Calculated properties

Crystal, Space group, Case, Functional, Remark, Result
the second intermediate in the aqueous cleavage of the Ge-O bond of Ge(OGeH3)(OH)2-OGeH3 (a cluster model of GeO2) by H3PO4, -, "3 further explicit waters, etchant at 1 mol/L, associative path; at this point: adduct", ωB97M-V/SMD//B3LYP-D4, -, Wiberg bond order between the central Ge and the leaving O 0.44; IAO atomic charge at the Ge centre 1.73 e; IAO atomic charge on the departing O atom -0.77 e
InP (space group F-43m) doped with 3.1×10²⁰ cm⁻³ Sn occupying 1.56% of the P sublattice, -, "periodic doping, neutral charge state, lattice vectors held at pristine r2SCAN+rVV10 values, SOC off", TASK on r²SCAN geometries, not checked against measurements; its carriers are neither clearly free nor bound; the valence band edge is ill-defined, "calculated ε̄_p(min) − E_V of the in-gap Sn p level, minority spin 0.020 eV; calculated lower edge of the minority-spin Sn p in-gap level relative to the valence band maximum -0.05 eV; calculated minority-spin Sn p gap-level top, E − E_VBM 0.14 eV; occupancy of the minority-spin Sn p-like gap state 100 %; Sn-projected weight of the minority-spin Sn p level within the bandgap 27 %"
gaseous BCl3(NH3), -, name: amminetrichloroboron, binary-encounter-Bethe (BEB) theory on G0W0 levels//ωB97X-D3(BJ), not checked against measurements, incident electron energy at maximum ionization cross section 69 eV
p(2×1)-O/Mo(110) with O at 0.5 ML in 3-fold hollow sites, -, "one impact of a neutral 35 eV Ar atom, incident along the normal, on a line that passes 0.97 Å from Mo 0.1 Å below the top and 1.70 Å from Mo at the top, slab at 0 K, at the moment of the greatest force on the projectile", r²SCAN molecular dynamics, "one trajectory, not a mean", net force on the projectile 53.9 eV/Å; projectile–nearest Mo distance 1.57 angstrom; vertical distance of the projectile below the host's top atom (negative above it) -1.00 angstrom; projectile kinetic energy 13.59 eV
MgO, Fm-3m, "interstitial Cu, charge +2, 1 unpaired electron", r2SCAN, -, smallest eigenvalue of the on-site force-constant matrix of Cu 12.1 eV/Å²; on-site force constant of Cu along the intermediate principal axis 15.9 eV/Å²; on-site force constant of Cu along the stiffest direction 35.7 eV/Å²
the gas-phase protolysis PtF6 + HCOOH → Pt(HCOO)F5 + HF, -, -, CCSD(T)//ωB97X-D3(BJ), the same calculation in ωB97M-V missed its lab check on transition metals' reaction enthalpies; strong spin-orbit coupling is left out, enthalpy of reaction at 298 K -86.3 kJ/mol
Si2H6* → SiH3SiH2* + H* on Ru(0001) precovered with 5.9 Cl/nm², -, in-plane cell area 1.02 nm², optB88-vdW//rev-vdW-DF2, the same calculation in rev-vdW-DF2 missed its lab check on clean surfaces' barriers, transition-state energy relative to the gas-phase reactant -2.50 eV
alpha-molybdenum ditelluride, -, "interstitial titanium atom (Ti_i), μ_i = μ_i(pure element) for every species", rev-vdW-DF2 with HSE06 band edges, a lower state may be missing; not checked against measurements, defect formation enthalpy with the Fermi energy at midgap 0.61 eV; favoured charge state with the Fermi energy at the middle of the band gap 0.00 e